First-principles data

Compound, Symmetry, System, Method, Remark, Result, experimental value
WCo3PtNi3, P-4m2, -, DFT (PBEsol), -, E_f 0.0 eV per atom, -
ZrN, P-6m2, -, PET-OMat-S (machine-learned potential), -, energy difference ΔE vs. the rock salt (B1) structure 382.7 meV per atom, -
FeNi₂O₆P, R3, -, MACE-MPA-0 (machine-learned potential), without LO-TO splitting, ω_max(Γ) 732 cm⁻¹, -
Cu₂S₄ZnZr, I-42m, uniaxial strain ∥ [001]: -1.5%, PET-OMat-S (machine-learned potential), -, average volume per atom 20 A^3/atom, -
Ge₇Si₅, P3m1, -, DFT (PBE), -, a 3.978 Å; length of lattice vector c 19.48 Å; ρ_calc 4.035 g/cm3; mean nearest-neighbor separation 2.420 Å, -
GaPdV, Amm2, -, DFT (PBE), -, net spin moment 0.0 μB/atom, -
chalcopyrite CuInSe2, I-42d, -2% uniaxial strain along [001], DFT (PBE), -, a 5.910 Å; length of lattice vector c 11.56 Å; ρ_calc 5.530 g/cm3; mean nearest-neighbor separation 2.492 Å; d_min(Se–first shell) 2.439 Å; d_max from Se to its first coordination shell 2.652 Å, "unstrained CuInSe2 (chalcopyrite, I-42d): a = 5.782, c = 11.564 Å, density 5.77 g/cm³"
NiPt₃Si₄, Pmc2₁, ε_biax = -1.5% in the (001) plane, r²SCAN+rVV10, -, DOS near E_F (about ±0.4 eV) 0.247 states/eV per atom, -